Within HISS, the (110) surface of Sc2ZrPd (space group P4/mmm) (9.3 Å film) (remark: doubtful: it includes the strain energy of another functional's geometry) is found to have a surface energy of 1.3 J/m².

Within PET-OMat-S (machine-learned potential), the (100) surface of CsAlCl4 (space group Pnma) (5.8 Å film) is found to have a surface energy of 0.0 J/m².

The (100) surface of Ag4TeO5 (space group I4/m) (12.4 Å film) was studied in DFT-r2SCAN, where its surface energy equals 1.0 J/m².

the (0001) Au₂Pt₃ surface (space group R-3m, no. 166) (t_film = 11.6 Å) was studied in DFT-r2SCAN, where its surface energy equals 1.5 J/m².

The (0001) surface of PdAg3 (space group P63/mmc) (11.6 Å film) was studied in EAM (force field), where its surface energy equals 1.0 J/m².

Within DFT-PBEsol, the (10-10) Cu₃Ag₂Co surface (space group P-3m1, no. 164) (t_film = 4.6 Å) is found to have a surface energy of 1.5 J/m².

Within MEAM (force field), the (010) Cu₇Pt₅ surface (space group C2/m, no. 12) (t_film = 8.1 Å) is found to have a surface energy of 1.7 J/m².

Within r2SCAN+rVV10, the (010) surface of In2CrTeO8 (space group Cmmm) (10.3 Å film) (remark: doubtful: it includes the strain energy of another functional's geometry) is found to have a surface energy of 0.9 J/m².

Within DFT-PBEsol, the (100) surface of SrMnPdAs2 (space group I-4m2) (4.2 Å film) is found to have a surface energy of 0.9 J/m².

Within DFT-r2SCAN, the (100) PtSbAs surface (space group P2₁/c, no. 14) (t_film = 12.5 Å) is found to have a surface energy of 0.9 J/m².

Within CHGNet 0.3.0 (machine-learned potential), the (010) barium vanadium trisulfide surface (space group Cmc2₁, no. 36) (t_film = 11.4 Å) is found to have a surface energy of 0.1 J/m².

Within MACE-MPA-0 (machine-learned potential), the (100) surface of K2CdCl4 (space group C2/m) (17.2 Å film) is found to have a surface energy of 0.2 J/m².